Calculated properties

## diamond cubic Si, interstitial K atom (K_{i}), in the lowest-lying minimum on its diffusion path
DFT-PBEsol results
remark: the same calculation in r2SCAN missed its lab check
triply degenerate eigenvalue of the elastic dipole tensor (q = +1, EF = Ev, > 0 for dilatation of the crystal): 15.1 eV

## B2 NiAl, Pt substituting for Al (Pt_{Al})
DFT-PBEsol results
remark: not checked against measurements
principal value of the isotropic elastic dipole tensor, P (positive = expansive): 2.7 eV